Simulation summary

Formula & Case & Functional & Remark & Soft-mode frequency along the a axis [cm-1] & Frequency of the soft mode polarized along b [cm-1] & Soft-mode frequency (E ∥ c) [cm-1] & Fractional soft-mode contribution to ε$_{ion}$ along a & Proportion of the ionic dielectric response along b arising from the soft phonon & Soft-mode fraction of the ionic dielectric constant along c \\
\hline
perovskite-type SrZrO$_3$ co-doped on the Zr sublattice with 1 Mg and 2 Ta per 8 formula units & stress-free P$\bar{1}$ structure, most stable ordering found, pseudocubic frame with a ≤ b ≤ c & PBEsol & the same calculation in r2SCAN+rVV10 missed its lab check & 86 & 138 & 136 & 0.11 & 0.12 & 0.17 \\
anatase-phase TiO$_2$ in which 1 Mg and 1 W replace Ti atoms in a cell of 16 formula units & lowest-energy ordering found, stress-free Pmm2 structure, ideal anatase setting with a ≤ b & PBEsol & the same calculation in r2SCAN+rVV10 missed its lab check & 118 & 223 & 309 & 0.19 & 0.18 & 0.13 \\